DFT results

According to B3LYP-D4/C-PCM with no outer waters, [TaO(C₃H₂O₄)(OH)₃]2− in water (distorted octahedral, singlet, ligand bound by 2 carboxyl O; ligand, in any protonation state: malonate) has a highest harmonic wavenumber of 3822 cm-1.

At the B3LYP-D4/C-PCM with no outer waters level, the aqueous [Fe(C₂H₃N₃)₂(H₂O)₄]²⁺ ion (octahedral, quintet, ligand bound by 2 ring N, protonated at ring N ×2; ligand, in any protonation state: 1,2,4-triazole) shows a highest harmonic wavenumber of 3828 cm-1.

At the B3LYP-D4/C-PCM with no outer waters level, aqueous [Mg(C2H5O7P2)(H2O)4]⁻ (octahedral, singlet, ligand bound by 2 phosphoryl O, protonated at alcohol O and phosphoryl O; ligand, in any protonation state: 1-hydroxyethane-1,1-diphosphonate) shows a highest harmonic wavenumber of 3841 cm-1.

According to B3LYP-D4/C-PCM with no outer waters, the aqueous [V(C₅H₇O₂)(H₂O)₄]²⁺ ion (octahedral, triplet, ligand bound by 2 carbonyl O; ligand, in any protonation state: acetylacetonate) has a highest harmonic wavenumber of 3811 cm-1.

According to B3LYP-D4/C-PCM with no outer waters, aqueous [Ca(C4H4O6)(OH)(H2O)4]⁻ (distorted octahedral, singlet, ligand bound by 1 carboxyl O, protonated at alcohol O ×2; ligand, in any protonation state: L-tartrate) has a highest harmonic wavenumber of 3877 cm-1.

At the B3LYP-D4/C-PCM with no outer waters level, aqueous [V(C6H4O2)(H2O)4]⁺ (octahedral, triplet, ligand bound by 2 phenolic O; ligand, in any protonation state: catecholate) shows a highest harmonic wavenumber of 3820 cm-1.

At the B3LYP-D4/C-PCM with no outer waters level, [TaO(C₇H₄O₃)(OH)₂(H₂O)]⁻ in aqueous solution (distorted octahedral, singlet, ligand bound by 1 carboxyl O and 1 phenolic O; ligand, in any protonation state: salicylate) shows a highest harmonic wavenumber of 3831 cm-1.

At the B3LYP-D4/C-PCM with no outer waters level, the aqueous [Ga(C₂H₃N₃)₂(OH)(H₂O)₃]²⁺ ion (octahedral, singlet, ligand bound by 2 ring N, protonated at ring N ×2; ligand, in any protonation state: 1,2,4-triazole) shows a highest harmonic wavenumber of 3814 cm-1.

At the B3LYP-D4/C-PCM with no outer waters level, aqueous [Ir(C6H5N3)(H2O)5]³⁺ (octahedral, singlet, ligand bound by 1 ring N, protonated at ring N; ligand, in any protonation state: benzotriazole) shows a highest harmonic wavenumber of 3762 cm-1.